Computed values

Crystal & Theory & Remark & Result \\
\hline
film of cubic iron(100) on L21 Co2FeGa(100), fit 3 & r2SCAN+rVV10 & - & shortest interfacial contact distance 2.50 Å \\
4H-SiC/amorphous Ba0.8Be0.2O interface & r2SCAN with hybrid band edges & a learned potential made the glass & band offset VBM(4H-SiC) − VBM(Ba0.8Be0.2O1) 1.27 eV \\